DFT results

* amorphous Si2N2O (1.7 NH2/nm², 3.4 OH/nm², 3.4 NH/nm²), reaction N-H* + HfCl4 → N-HfCl3* + HCl, 1.18 nm² supercell: rev-vdW-DF2//r2SCAN+rVV10 (remark: r2SCAN+rVV10 missed its lab check on barriers; a lower path may exist; its edge-sharing tetrahedra may be unusually reactive; one patch of a glass that a learned potential made; the slab has a lower form) transition-state energy (relative to the separated reactants) -0.07 eV
* monoclinic ZrO2(-111), hydroxylated (4.5 bridging OH per nm²), reaction O-H* + HfCl4 → O-HfCl3* + HCl at a full inhibitor layer of trimethoxy(propyl)silane (bound by Si(nPr)(OMe)3 + H* → SiC5H13O2* + CH4O; 2.3 per nm²), 1.33 nm² supercell: ωB97M-V//r2SCAN+rVV10 (remark: not checked against measurements; other bonds change too) transition-state energy (relative to the separated reactants) 0.33 eV, activation barrier (from the adsorbed state) 0.77 eV, shift of the transition-state energy by the inhibitor (inhibited less uninhibited surface, each at its best site) 2.73 eV, reaction energy (from the separated reactants to the adsorbed products) 0.24 eV, reaction energy (from the separated reactants to the separated products) -0.40 eV
* clean (0001) facet of Ru, reaction [C6H17N2Si]* + Ru(PhEt)(Et-chd) → [C6H17N2Si]Ru(PhEt)* + Et-chd (Ru(PhEt)(Et-chd) = (1-ethyl-1,4-cyclohexadiene)(ethylbenzene)ruthenium) at a full inhibitor layer of bis(dimethylamino)dimethylsilane (bound by SiMe2(NMe2)2 → SiC6H17N2* + ½ H2; 1.9 per nm²), 1.57 nm² supercell: optB88-vdW//r2SCAN+rVV10 (remark: not checked against measurements; from a constrained structure, not a true saddle) transition-state energy (relative to the separated reactants) 1.93 eV, activation barrier (from the adsorbed state) 2.91 eV
* pristine (100) surface of TiN, reaction [C4H7O]* + Ru(EtCp)2 → EtCp* + [C4H7O]Ru(EtCp)* (Ru(EtCp)2 = bis(ethylcyclopentadienyl)ruthenium) at a full inhibitor layer of butanal (bound by butanal → C4H7O* + ½ H2; 5.6 per nm²), less one molecule per cell,, 1.78 nm² supercell: optB88-vdW//r2SCAN+rVV10 (remark: not checked against measurements; from a constrained structure, not a true saddle) transition-state energy (relative to the separated reactants) 3.54 eV, activation barrier (from the adsorbed state) 4.38 eV
* amorphous HfO2 with 6.7 OH per nm², reaction Hf(NMe2)4 → HfC8H24N4(H)* (in which the surface's O-H bond parts, with what it took from the surface in brackets; Hf(NMe2)4 = tetrakis(dimethylamido)hafnium) at a full inhibitor layer of 3-hexyne (bound by hexyne + H* → C6H11*; 2.5 per nm²), 1.19 nm² cell: optB88-vdW//r2SCAN+rVV10 (remark: not checked against measurements; one patch of a glass that a learned potential made) transition-state energy (relative to the separated reactants) 0.08 eV, activation barrier (from the adsorbed state) 1.09 eV, shift of the transition-state energy by the inhibitor (inhibited less uninhibited surface, each at its best site) 2.35 eV
* amorphous-phase SiO2, reaction Si-O + HCl → Si-Cl + H-O of one molecule with one Si-O bond, lowest value found among bonds of this type: rev-vdW-DF2 on r2SCAN+rVV10 geometries (remark: barely checked against measurements; a learned potential made the glass; probably about 0.2 eV too low, to judge by coupled cluster on molecules; a higher saddle may lie on the way) transition-state energy (relative to the free gas and the empty glass) 0.58 eV
* a-Al2O3 with a surface OH coverage of 7.2 per nm², reaction [C6H13S]* + Mo(CO)6 → [C6H13S]Mo(CO)5* + CO at a full inhibitor layer of hexanethiol (bound by HexSH + OH* → C6H13S* + H2O; 4.5 per nm²), 1.11 nm² supercell: rev-vdW-DF2//r2SCAN+rVV10 (remark: not checked against measurements; from a constrained structure, not a true saddle; one patch of a glass that a learned potential made; the slab has a lower form) transition-state energy (relative to the separated reactants) 2.69 eV, activation barrier (from the adsorbed state) 3.06 eV
* clean (110) facet of W, reaction Mo(PhEt)2 → C16H19Mo* + H* (by C-H scission; Mo(PhEt)2 = bis(ethylbenzene)molybdenum) at a full inhibitor layer of trimethoxy(propyl)silane (bound by Si(nPr)(OMe)3 → SiC5H13O2* + CH2O* + ½ H2; 2.0 per nm²), less one molecule per cell,, 1.48 nm² supercell: optB88-vdW//r2SCAN+rVV10 (remark: not checked against measurements; from a constrained structure, not a true saddle; the reference layer relaxed to a lower form) transition-state energy (relative to the separated reactants) -1.06 eV, activation barrier (from the adsorbed state) 0.02 eV, shift of the transition-state energy by the inhibitor (inhibited less uninhibited surface, each at its best site) 1.83 eV
* clean (0001) facet of Co, reaction [C5H7O2]* + Ru(tmm)(CO)3 → [C5H7O2]Ru(tmm)(CO)2* + CO (Ru(tmm)(CO)3 = tricarbonyl(trimethylenemethane)ruthenium) at a full inhibitor layer of acetylacetone (enol) (bound by Hacac → C5H7O2* + ½ H2; 2.7 per nm²), 1.47 nm² supercell: rev-vdW-DF2//r2SCAN+rVV10 (remark: not checked against measurements; an unconfirmed saddle) transition-state energy (relative to the separated reactants) 1.76 eV, activation barrier (from the adsorbed state) 2.20 eV
* clean (111) facet of Cu, reaction Hf(MeCp)2Me(OMe) → Hf(MeCp)2(OMe)* + Me* (Hf(MeCp)2Me(OMe) = methoxo(methyl)bis(methylcyclopentadienyl)hafnium) at a full inhibitor layer of butanethiol (bound by BuSH → C4H9S* + ½ H2; 6.1 per nm²), 1.48 nm² supercell: optB88-vdW//r2SCAN+rVV10 (remark: not checked against measurements; a surface atom is drawn up, over an unknown barrier; from a constrained structure, not a true saddle) transition-state energy (relative to the separated reactants) 2.11 eV, activation barrier (from the adsorbed state) 2.88 eV, shift of the transition-state energy by the inhibitor (inhibited less uninhibited surface, each at its best site) 2.51 eV
* Si(100)-(2×1):Cl with one Cl on each dimer atom, etch step Cl(g) → Cl (on the site's own Si), with the surface's Ge-Si (the named bond) parted (the first reaction of Cl• near the Si-Ge back bond of (*Ge)(*Si)SiCl2; once the site has reacted with 1 Cl2; Ge in place of one of the site's Si neighbours), 1.18 nm² surface cell: HSE06-D3(BJ)//r2SCAN+rVV10 with a ωB97M-V cluster correction (remark: r2SCAN+rVV10 missed its lab check on barriers; another bond may react more easily; includes the strain of a crowded layer; semilocal DFT tends to lower or remove radicals' barriers; the path was followed in a higher electronic state; the saddle may be that of another motion; without the halogen atom's spin-orbit coupling) transition-state energy (relative to the separated reactants) -0.15 eV
* a-Si3N4 with an areal density of 4.3 per nm² for NH2 and 4.3 per nm² for NH, reaction N-[C4H8O]* + Ru(EtCp)(dmpd) → N-Ru(EtCp)* + [C4H8O]dmpd* (Ru(EtCp)(dmpd) = (2,4-dimethylpentadienyl)(ethylcyclopentadienyl)ruthenium) at a full inhibitor layer of butanal (bound by butanal → C4H8O*; 0.9 per nm²), 1.16 nm² supercell: rev-vdW-DF2//r2SCAN+rVV10 (remark: not checked against measurements; from a constrained structure, not a true saddle; its edge-sharing tetrahedra may be unusually reactive; one patch of a glass that a learned potential made; the slab has a lower form) transition-state energy (relative to the separated reactants) 5.36 eV
* amorphous Ta2O5 with 4.7 OH per nm², reaction O-H* + MoCl5 → O-MoCl4* + HCl at a full inhibitor layer of aniline (bound by aniline + OH* → C6H6N* + H2O; 3.9 per nm²), less one molecule per cell,, 1.27 nm² cell: rev-vdW-DF2//r2SCAN+rVV10 (remark: not checked against measurements; one patch of a glass that a learned potential made; the slab has a lower form) transition-state energy (relative to the separated reactants) 0.08 eV, shift of the transition-state energy by the inhibitor (inhibited less uninhibited surface, each at its best site) 2.02 eV, reaction energy (from the separated reactants to the adsorbed products) -0.34 eV, reaction energy (from the separated reactants to the separated products) -0.14 eV
* disordered RuO2 layer on Ru(0001), with 3.8 OH per nm² (a model of ruthenium's native oxide), reaction O-H* + RuO4 → O-RuO3(OH)*, 1.57 nm² cell: rev-vdW-DF2//r2SCAN+rVV10 (remark: r2SCAN+rVV10 missed its lab check on barriers; its electronic state is in doubt; one patch of a glass that a learned potential made) transition-state energy (relative to the separated reactants) -1.02 eV
* Si40C44H60 model of a-SiC:H at 42 at% H, reaction Si-C + NH3 → Si-NH2 + H-C of one molecule with one Si-C bond, at one 1.91 Å bond picked for a low transition state and for a low product, with the attacked Si bonded to 1 H and 3 C, and the leaving C to 1 H and 3 Si at angles of 101°, 103° and 131° to the bond: r2SCAN+rVV10 (remark: barely checked against measurements; the glass is a bond-switching model; probably about 0.2 eV too low, to judge by coupled cluster on molecules) transition-state energy (relative to the free gas and the empty glass) 0.99 eV, activation barrier (from the molecule's lowest state beside the bond) 0.97 eV
* clean (110) facet of Mo, reaction SiH2(NEt2)2 → SiH(NEt2)2* + H* (SiH2(NEt2)2 = bis(diethylamino)silane) at a full inhibitor layer of butanethiol (bound by BuSH → C4H9S* + ½ H2; 5.9 per nm²), less one molecule per cell,, 1.54 nm² supercell: r2SCAN+rVV10 (remark: not checked against measurements; from a constrained structure, not a true saddle) transition-state energy (relative to the separated reactants) 4.62 eV, activation barrier (from the adsorbed state) 5.09 eV
* phosphorus-doped oxide (PSG) with 1 P per 8 Si (Si32P4O74 cell), reaction P=O + HF → P(F)-OH of one molecule with one P=O bond, at one representative 1.45 Å bond, attacked P with P–O bond lengths of 1.45, 1.55, 1.55 and 1.59 Å, double-bonded O bound to 1 P: PBE0-D3(BJ) on r2SCAN+rVV10 geometries (remark: barely checked against measurements; the glass is a bond-switching model; probably about 0.2 eV too low, to judge by coupled cluster on molecules) transition-state energy (relative to the free gas and the empty glass) 0.74 eV, activation barrier (from the molecule's lowest state beside the bond) 1.37 eV
* amorphous-phase TiSi2O6, reaction Ti-O + H2O → Ti-OH + H-O of one molecule with one Ti-O bond, one bond selected for low ETS, r = 1.75 Å, CN(attacked Ti) = 4 O, CN(leaving O) = 2 Ti, θ(Ti–O–Ti) = 99°: r2SCAN on r2SCAN+rVV10 geometries (remark: barely checked against measurements; a learned potential made the glass; other bonds change too; probably about 0.2 eV too low, to judge by coupled cluster on molecules; the search is unsure in glasses with a metal; the attacked bond doesn't fully break; counted from a lower form of the glass) transition-state energy (relative to the free gas and the empty glass) -0.15 eV